Crystal & Space group & System & Method & Remark & Result \\
\hline
reaction cyclo[C(CHCH)CHCHCHCH]* → CHCHCHCHCCHCH* on Ni/Si-terminated NiSi(010) (axes b < a < c) & - & - & harmonic transition-state theory on r2SCAN+rVV10//rev-vdW-DF2 & the same calculation in rev-vdW-DF2 missed its lab check on barriers & log10 k$_{f}$(200 °C) in s⁻¹ 1.0; log10 k$_{f}$(300 °C) in s⁻¹ 3.2; log10 k$_{f}$(400 °C) in s⁻¹ 4.7; common logarithm of the rate constant of the back reaction in s⁻¹ at 300 °C 3.1 \\
the reactant complex of the gas-phase protolysis ReCl5 + CH3OH → Re(CH3O)Cl4 + HCl & - & triplet & PBE0-D3(BJ)//ωB97X-D3(BJ) (ωB97X-V for some structures) & not checked against measurements; strong spin-orbit coupling is left out & enthalpy at 298 K with respect to the infinitely separated reactants -66.2 kJ mol⁻¹ \\
amorphous Ga-Zn oxide (Ga:Zn = 2:1) & - & Ga atom (bonded to 4 O; 2.62 Å from the defect) at interstitial H (charge +1; as a hydroxyl; nearest metals Ga at 2.4 Å, Ga at 2.6 Å, Zn at 2.6 Å, Ga at 2.6 Å and Zn at 3.2 Å) & DFT-r2SCAN & such values missed their lab check; a learned potential made the glass & ⁷¹Ga quadrupole coupling constant (C_Q) 25.3 MHz; EFG tensor asymmetry 0.64 \\
amorphous In-Ga-Zn oxide (In:Ga:Zn = 2:3:1) & - & O atom (neighbours Ga at 1.92 Å (which has 4 O), Ga at 1.97 Å (5 O), Ga at 1.98 Å (4 O), In at 2.43 Å (6 O)), defect-free, quenched sample 6 & HSE06 ΔSCF on r2SCAN geometries & not checked against measurements; a learned potential made the glass & ΔE$_{B}$(O 1s) with respect to the pristine-film O average 0.54 eV \\
ferroelectric orthorhombic HfO$_{2}$ & - & Sr$_\text{Hf}$–Vac$_\text{O}$ complex, charge +1, spin 1/2, on the O site with 3 Hf at a mean 2.10 Å, about C1 symmetry, nucleus: O with 3 Hf at 2.07 to 2.81 Å, 1 O at 2.19 Å and 1 Sr at 2.67 Å, with the most spin & DD-PBE0 on HSE06 geometries & this charge is never the stable one; the electron may be partly the host's own & ¹⁷O Fermi contact term -48.8 MHz; anisotropic part b of the ¹⁷O hyperfine interaction (A∥ = a$_{iso}$ + 2b) -80.5 MHz; electric quadrupole interaction constant eQV_zz/h of O-17 -8.68 MHz; net spin within the atom's Voronoi cell 0.508 electrons \\
the aqueous cleavage of the Si-O bond of Si(NH2)(OH)2-OSiH3 (a cluster model of silicon oxynitride) by acid hydrolysis with H3O⁺ & - & 3 further explicit waters, etchant at 1 mol/L, associative path & ωB97M-V/C-PCM//B3LYP-D4 & this method missed its lab check & G$_{rel}$ of the 3rd TS (H transfer, T = 25 °C, zero at separated reactants) 7.8 kJ mol⁻¹ \\
monoclinic ZrO$_{2}$ & P2$_{1}$/c, #14 & Ir$_\text{Zr}$, spin magnetic moments of 3 and 2 μB in charge states +2 and +1, respectively & HISS & the spin is unsure; such values missed their lab check & energy released on relaxing charge state +2 from the equilibrium geometry of charge state +1 to its own 0.89 eV; Huang-Rhys parameter for charge state +2, from the relaxed geometry of charge state +1 17; effective phonon energy ħΩ in charge state +2, along the +2/+1 configuration coordinate 45 meV; energy released on relaxing charge state +1 from the equilibrium geometry of charge state +2 to its own 0.96 eV; Huang-Rhys parameter for charge state +1, from the relaxed geometry of charge state +2 19; effective phonon energy ħΩ in charge state +1, along the +2/+1 configuration coordinate 43 meV \\
SiO2 on Si0.5Ge0.5(001) strained to Si & - & Si dangling bond (backed by two Si and one Ge, a model of the Pb1 centre) near the interface, 1.0 Å into the Si0.5Ge0.5 from interface 1, total charge 0, reaction: Si-H → bare Si + H on a nearby anion & RPBE & one path at one site in one model; the same calculation in HSE06 missed its lab check & activation energy of the forward reaction 2.41 eV; reverse reaction barrier 0.23 eV; ΔE$_{rxn}$ 2.17 eV \\
near-interfacial O vacancy in the am-Al$_{2}$O$_{3}$/ZnO(11$\bar{2}$0) heterostructure & - & at a depth of 0.5 Å in the ZnO from interface 1 & DFT-HSE06 & one site in one model; shallow levels aren't counted & most stable defect charge state with the Fermi energy at the valence-band maximum of ZnO 2 e; stable charge state at the CBM of ZnO 0.00 e \\
amorphous In-Ga-Zn oxide (In:Ga:Zn = 1:2:1) & - & In atom (bonded to 6 O; 3.97 Å from the defect) at an O vacancy (charge +2; the missing O was bonded to 2 Ga and 2 Zn; nearest metals Ga at 2.1 Å, Zn at 2.2 Å, Zn at 2.5 Å, Ga at 2.6 Å and Ga at 3.4 Å) & DFT-r2SCAN & such values missed their lab check, which had only other elements; a learned potential made the glass & nuclear quadrupole interaction constant C_Q(¹¹⁵In) 270 MHz; EFG tensor asymmetry 0.42 \\
gas-phase insertion reaction of SiHCl with WF$_{6}$ giving W(SiHClF)F$_{5}$ & - & - & ωB97X-D3(BJ) & - & separation in the product of the tungsten and fluorine atoms whose bond was cleaved 3.41 angstrom; BO_Mayer(W–F) of the broken bond in the product 0.02; W–Si internuclear separation for the product's new bond 2.55 angstrom; W-Si Mayer BO (bond formed, product) 0.88; Si–F internuclear separation for the product's new bond 1.59 angstrom; Si-F Mayer BO (bond formed, product) 1.15 \\
amorphous InGaZnO_x (In/Ga/Zn molar ratio 1/1/2) & - & Zn atom (with a share of the trapped electrons; neighbours O at 1.96, 2.03 and 2.06 Å; nearest metal Zn at 2.50 Å; 1.63 Å from the defect) at an O vacancy (charge 0; the missing O was bonded to 1 In and 2 Zn; nearest metals Zn at 1.6 Å, Zn at 1.6 Å, In at 2.1 Å, Zn at 2.8 Å and In at 3.0 Å) & HSE06 on r2SCAN geometries & such values missed their lab check; a learned potential made the glass & ⁶⁷Zn C_Q 18.5 MHz; EFG tensor asymmetry 0.49 \\